a-SiO2 (1.4 free OH nm⁻²), etch step (*O)3Si(OH) + HF(g) + H2O(g) → (*O)3SiF + H2O(g) + H2O(g) (HF replacing OH, with H2O as the proton's relay), scission of the 1.62 Å bond at the Si with starting Si-O bonds of 1.62, 1.63, 1.65 and 1.66 Å, in-plane cell area 1.45 nm² | transition-state theory on HSE06-D3(BJ)//r2SCAN+rVV10 with a CCSD(T) cluster correction (remark: r2SCAN+rVV10 missed its lab check on barriers; one patch of a glass that a learned potential made; one site of one small amorphous model; the surface is metastable, as it has a lower form) | log10 of the elementary-step rate constant in s⁻¹ from the adsorbed state at T = 25 °C: -1.8 | log10 of the elementary-step rate constant in s⁻¹ from the adsorbed state at T = 250 °C: 3.8 | log10 of the elementary-step rate constant in s⁻¹ from the adsorbed state at T = 600 °C: 6.7